Calculated properties

Within r2SCAN+rVV10, a sheet of Hf4PtS8TeSe (remark: doubtful: the cell and its end members may not have kept one structure) is found to have an enthalpy of mixing from the two-dimensional end members Hf₄PtS₈Se₂ and Hf₄PtS₈Te₂ of the same structure type of 0.860 meV atom⁻¹.